Computed values

With r2SCAN, we obtain for the N–N complex (NO–NO) in sinoite (Si2N2O) (charge +2) (remark: such values missed their lab check) an initial-state N 1s core-level shift ΔE_B with respect to the perfect crystal for the atom at 0.0 Å from the defect centre of 5.74 eV, an initial-state N 1s core-level shift ΔE_B with respect to the perfect crystal for the atom at 1.3 Å from the defect centre of 5.57 eV, an initial-state N 1s BE shift vs. the perfect crystal (avg. of 2 atoms, 2.5 Å from defect center) of 1.30 eV, an initial-state N 1s BE shift vs. the perfect crystal (avg. of 2 atoms, 2.7 Å from defect center) of 1.60 eV, an initial-state N 1s core-level shift ΔE_B with respect to the perfect crystal for the atom at 3.2 Å from the defect centre of 1.76 eV and an initial-state N 1s core-level shift ΔE_B with respect to the perfect crystal for the atom at 3.3 Å from the defect centre of 1.76 eV.
Calculations on the Ge–Hf complex (GeAl–HfAl) in wurtzite AlN (charge 0) with r2SCAN (remark: such values missed their lab check) yield an initial-state N 1s core-level shift ΔE_B with respect to the perfect crystal for the atom at 2.0 Å from the defect centre of -1.20 eV, an initial-state N 1s core-level shift ΔE_B with respect to the perfect crystal for the atom at 2.2 Å from the defect centre of 0.23 eV, an initial-state N 1s core-level shift ΔE_B with respect to the perfect crystal for the atom at 2.5 Å from the defect centre of 0.32 eV, an initial-state N 1s core-level shift ΔE_B with respect to the perfect crystal for the atom at 2.6 Å from the defect centre of 0.32 eV, an initial-state N 1s BE shift vs. the perfect crystal (avg. of 2 atoms, 3.0 Å from defect center) of 0.59 eV and an initial-state N 1s core-level shift ΔE_B with respect to the perfect crystal for the atom at 3.4 Å from the defect centre of -0.09 eV.